DFT results

1. ScHf2Co4Ge4 (Immm): r2SCAN V/N 14.8 Å³ per atom
2. PtLa₂RaO₅ (P4/mbm): r2SCAN V/N 16.1 Å³ per atom
3. PbHBrF₂ (P2₁/m): r2SCAN V/N 16.8 Å³ per atom
4. Eu₃AsSe₂ (Immm): r²SCAN+rVV10 V/N 27.8 Å³ per atom
5. AgPt₅La₇ (Cmcm): r2SCAN V/N 29.3 Å³ per atom
6. MnI₂Br₅ (I4): r²SCAN+rVV10 V/N 33.2 Å³ per atom
7. K₂PCl₅ (I4mm): r²SCAN+rVV10 V/N 27.0 Å³ per atom
8. Co₆Nb₅Ta₂ (R3̄m): r2SCAN V/N 14.3 Å³ per atom
9. FeRuRhSi (F-43m): r2SCAN V/N 12.8 Å³ per atom
10. FrCr(CO3)2 (R-3): r²SCAN+U V/N 14.2 Å³ per atom
11. Zn₁₂Cu₅Ca₂ (R3̄m): r2SCAN V/N 15.0 Å³ per atom
12. SnNpInCl₆ (P3̄1c): r²SCAN+U V/N 34.2 Å³ per atom
13. SnRhNiLaSb (P4/nmm): r2SCAN V/N 21.0 Å³ per atom
14. Sc3Ag3Ge2Si (P-62m): r2SCAN V/N 18.1 Å³ per atom
15. Y5Ir2Pd (I4/mcm): r2SCAN V/N 24.2 Å³ per atom
16. CdTiS₃O₁₂ (R3c): r2SCAN V/N 13.8 Å³ per atom